Calculated properties

Ba2BSe4 [P21/m] was studied in r²SCAN+rVV10, where its N_5d(E_F) of Ba in states/(eV·Ba atom) equals 0.017, its N_2p(E_F) of B in states/(eV·B atom) equals 0.018 and its N_4p(E_F) of Se in states/(eV·Se atom) equals 0.13.

Within r2SCAN meta-GGA, LaIrIn [C2/m] is found to have a N_5d(E_F) of La in states/(eV·La atom) of 0.31, a N_4f(E_F) of La in states/(eV·La atom) of 0.055, a N_5d(E_F) of Ir in states/(eV·Ir atom) of 0.37, a N_5s(E_F) of In in states/(eV·In atom) of 0.032 and a N_5p(E_F) of In in states/(eV·In atom) of 0.38.